Computed values

| Compound | Space group | Case | Method | Result | experiment |
|---|---|---|---|---|---|
| orthorhombic TaNbP2 | #44 | - | PBE | V/N 16.0 Å³ per atom | - |
| tetragonal BaPbZr2O6 | #107 | under biaxial strain of -1.6% in the (001) plane | PBEsol | ε_⊥ (normal to the (001) plane) 1.579 % | - |
| orthorhombic AuAg3In3Ga | #38 | - | rSCAN | density of states within about 0.2 eV of the Fermi energy 0.314 states/eV per atom | - |
| monoclinic Sn3Ge5 | #6 | under biaxial strain of +1% in the (001) plane | r²SCAN | calculated electronic band gap 0.00 eV | - |
| trigonal copper indium diselenide | #156 | under biaxial strain of -1% in the (0001) plane | PBEsol+SOC | calculated electronic band gap 0.00 eV | CuInSe2 (phase not stated): band gap = 1.04 eV (direct, p-type) |
| tetragonal Bi2ScAlO6 | #123 | at 8 gigapascals | PBE | V/N 11.7 Å³ per atom | - |
| WMoS3Se | - | sheet, +0.8% uniaxial strain in its plane, at right angles to a shortest lattice vector | GFN1-xTB (tight binding) | direction-averaged hole mass m_h (harmonic mean) 1.411 m₀; energy difference ΔE with respect to the unstrained lattice 0.562 meV/atom; in-plane uniaxial stress (+ tensile, − compressive) 0.730 N/m | - |
| tetragonal HfZrNb2O8 | #115 | under biaxial strain of +2% in the (001) plane | PBE | energy difference ΔE with respect to the unstrained lattice 14.59 meV/atom; average in-plane stress (σ_xx + σ_yy)/2 (tensile > 0) 10.63 GPa | - |